DFT results

CrGa in P21; DFT (r2SCAN); energy of formation -0.06 eV/atom
Cu3AgIn5 in I-4m2, no. 119; PET-OMAD-S (machine-learned potential); volume 19.8 Å³/atom
SrCaAu2Si2 in P-3m1, no. 164; DFT (LDA); theoretical band gap 0.00 eV
LaRuC2 in P41; PET-OMat-S (machine-learned potential); volume 15.2 Å³/atom
triiodoborane (BI3) in P6_3/m, no. 176, at p = 6 GPa; r2SCAN+D3(BJ); theoretical smallest direct gap 2.266 eV
Al6NAs5 in R3, no. 146; hybrid DFT (HSE06); density 3.803 g/cm³; mean distance to the nearest neighbour 2.221 Å; lattice constant a 6.644 Å; lattice constant c 18.86 Å; mean distance from the N site to its 4 nearest neighbours 1.982 Å
BaFe2Si in P63/mmc; hybrid DFT (HSE06) (remark: doubtful: the cell isn't fully relaxed); energy of formation 0.01 eV/atom
DyCuPb in F-43m, no. 216; HISS (remark: doubtful: the cells may be in different spin or electronic states, so their differences needn't come from the stated change); density of states within about 0.4 eV of the Fermi level 1.357 states/eV per atom; spin polarisation near the Fermi level -92.70 %; largest spin moment on one atom 4.936 μB
Ti2MoS2Se4 in P3m1, no. 156; PBEsol+DMFT; largest lasting moment of a d shell in the paramagnet 0.036 μB; largest instantaneous moment of a d shell 1.760 μB
KHI2 in R-3m, no. 166; HISS (remark: without LO-TO splitting); top optical phonon 597 cm-1
VAg6In in P4/mmm, no. 123; r2SCAN+rVV10 (remark: not the ground state); volume 17.4 Å³/atom
BaV3O8 in P2_1/m, no. 11; DFT (PBEsol); energy of formation -2.62 eV/atom
ScTiGeN in P-3m1; PET-MAD-S 1.6 (machine-learned potential); energy of formation -1.38 eV/atom
GaSc2N3 in Cmcm, no. 63, +3% biaxial (100) strain at constant perpendicular cell length; DFT (r2SCAN) (remark: doubtful: two programs disagree under PBEsol); energy relative to the unstrained cell 25.62 meV/atom
FeGaO4 in I4_1md, no. 109, +0.8% biaxial strain parallel to (001); HSE12s; largest spin moment on one atom 3.175 μB
WTe3 in Cmcm, no. 63, at the lattice parameters of NbTe3; rVV10; bulk modulus 35 GPa
C6H8I4Hg2N2 in P-1, no. 2; rVV10 (remark: doubtful); hole mass (harmonic mean over directions) 1.915 m_e
Cu4PdSn in C2, no. 5; hybrid DFT (HSE06); energy of formation -0.19 eV/atom
CrIrTe in Cmcm, no. 63, at p = 6 GPa; MN12-SX; density of states within about 0.2 eV of the Fermi level 0.194 states/eV per atom
CsLuCl2Br2 in R3m, no. 160, at p = 1 GPa; AM05 (remark: doubtful); mean electron mass 1.55 m_e
Mn2Co2Al7 in C2/m, no. 12; DFT (PBEsol) (remark: doubtful: this method may have relaxed the cell to another structure than the given one); density of states within about 0.4 eV of the Fermi level 0.664 states/eV per atom; spin polarisation near the Fermi level -1.59 %; largest spin moment on one atom 0.078 μB
C7H4Cl2Se in P21/m; r2SCAN+D3(BJ); theoretical smallest direct gap 1.090 eV
Y3InN2 in P6_3/mmc, no. 194, at p = 12 GPa; TM; volume 17.1 Å³/atom
In2B2PAs3 in Cm, no. 8, -0.75% biaxial strain parallel to (010); PET-OMAD-S (machine-learned potential); volume 19.2 Å³/atom
C6H2F4O2 in P2_1/c, no. 14; DFT (LDA); mean electron mass 0.73 m_e
TiNb2Sn in P42/mmc; vdW-DF3-opt1; volume 18.1 Å³/atom
calcium astatide (CaAt2) in P-3m1, no. 164, +2% biaxial strain parallel to (0001); DFT (LDA); hole mass (harmonic mean over directions) 0.547 m_e
Ca2AlNbO6 in Fm-3m, no. 225; DFT (PBEsol); static permittivity 259.3; vs observed: Ca2AlNbO6 (P21/c): static permittivity 27 (ceramic, at 7.02 GHz)
ZrTa3Si2 in Fmm2, no. 42; MACE-MPA-0 (machine-learned potential); lowest optical phonon at the zone centre (negative if imaginary) 79.64 cm⁻¹
Ga3Al2P2Sb3 in I-4m2, no. 119; DFT (r2SCAN); mean electron mass 0.10 m_e
Ti2Au2C in R-3m, no. 166; hybrid DFT (HSE06); volume 14.6 Å³/atom
B2 plutonium monosulphide; SevenNet-l3i5 (machine-learned potential); longitudinal speed of sound in a polycrystal 2.747 km/s; transverse speed of sound in a polycrystal 1.536 km/s; elastic Debye temperature 182.4 K